First-principles data

When monoclinic GaRb₆As₃ (space group P2₁/m) is calculated with r2SCAN+rVV10, the E_f is -0.56 eV per atom.
We ran DFT-r2SCAN on trigonal RhAgNaCl₆ (space group P3̄1c) and found that its E_f is -0.98 eV per atom.
We ran r2SCAN+rVV10 on tetragonal La₄AsS₃ (space group I4/mmm) and found that its E_f is -2.32 eV per atom.
When orthorhombic Ir₅W (space group Cmmm) is calculated with DFT-r2SCAN, the E_f is -0.24 eV per atom.
When CaCu2Sb2 (space group I4/mmm) is calculated with DFT-r2SCAN, the E_f is -0.37 eV per atom.
When orthorhombic CuBi₂AgSe₄ (space group Pmn2₁) is calculated with r2SCAN+rVV10, the E_f is -0.20 eV per atom.
We ran DFT-r2SCAN on monoclinic CeSrNa₂O₄ (space group P2/m) and found that its E_f is -2.72 eV per atom.
Experiment gives PdTe2 (P-3m1) a formation enthalpy of -75.75 kJ/mol (298.15 K, solution calorimetry). When orthorhombic palladium ditelluride (space group Cmce) is calculated with r2SCAN+rVV10, the E_f is -0.31 eV per atom.
When monoclinic RbSe₂IO₈ (space group C2/m) is calculated with DFT-r2SCAN, the E_f is -0.77 eV per atom.
We ran DFT-r2SCAN on hexagonal Al₂Au₃Sc (space group P6₃/mmc) and found that its E_f is -0.62 eV per atom.
We ran DFT-r2SCAN on Mn3Pd12In (space group P4/mmm) and found that its E_f is -0.39 eV per atom.
When TiCrGeC (space group P-3m1) is calculated with DFT-r2SCAN, the E_f is -0.47 eV per atom.